Task: estimate the rSCAN result for Y substituting for Mg in MgGa2P2 (space group P63/mmc) (25% Y).
Answer: density of states within about 0.4 eV of the Fermi energy 0.135 states/eV per atom

Task: estimate the PBE+D3 result for the (110) surface of KRbAu2 (space group Fm-3m) (11.6 Å film).
Answer: electron affinity (EA) 2.02 eV

Q: What does DFT (PBEsol) give for a neutral copper-on-aluminum antisite (Cu$_{Al}$) in tetragonal Ti$_{2}$CuAl (space group P4/mmm, tetragonal) (32-atom supercell, elemental reference states)?
A: The ΔE$_{f}$ is 0.79 eV.

Task: estimate the DFT-LDA result for trigonal HfZrTiN$_{3}$ (space group P3m1, trigonal).
Answer: density of states within about 0.4 eV of the Fermi energy 0.329 states/eV per atom

Task: estimate the SevenNet-l3i5 (machine-learned potential) result for monoclinic Hf$_{9}$Si$_{9}$C$_{16}$P$_{2}$ (space group Cm, monoclinic) (closely spaced dopants).
Answer: binding energy E$_{b}$ of the defect pair (negative for attraction) 2.877 eV

Task: estimate the DFT (PBEsol) result for Pd substituting for Ru in SiRu (space group P4/mmm) (under -0.8% of biaxial strain in the (001) plane, 1 in 16).
Answer: density of states within about 0.4 eV of the Fermi energy 0.266 states/eV per atom

Task: estimate the HSE06 hybrid DFT result for a (11-20) surface slab of PdTe (≈10-Å-thick layer) (remark: doubtful: this k-mesh is coarse for a metal).
Answer: workfunction 4.90 eV

Task: estimate the r2SCAN meta-GGA result for tetragonal Li$_{2}$ClF (space group P4/mmm, tetragonal).
Answer: unit cell dimension a 3.343 Å, cell parameter along the c axis 4.600 Å, crystal density 2.206 g/cm³, average nearest-neighbour interatomic distance 2.300 Å and smallest interatomic separation 2.300 Å

Q: What does DFT (PBE) give for S substituting for P in InAlPAs (space group Pmm2) (under -1.5% of biaxial strain in the (001) plane ({001} on the underlying tetragonal axes), 25% S)?
A: The unit cell dimension a is 4.044 Å, the lattice parameter b is 4.072 Å, the cell parameter along the c axis is 5.994 Å, the average nearest-neighbor distance at the 4-coordinate dopant site is 2.555 Å and the change in cell volume per atom is 1.063 %.

Q: What does HSE06@PBE give for a (0001) film of SiO2 (about 7 Å thick, with S for the outermost O)?
A: The ionization potential is 7.96 eV.

Q: What does DFT (PBEsol) give for molybdenum-site tantalum (Ta$_{Mo}$) in a sheet of ordered W$_{0.5}$Mo$_{0.5}$Te$_{2}$ (x_Ta = 25%)?
A: The workfunction is 4.72 eV.

Task: estimate the PET-OMat-S (machine-learned potential) result for the (010) surface of AgAl3 (space group R-3m) (7.2 Å film).
Answer: surface energy σ 0.85 J m⁻²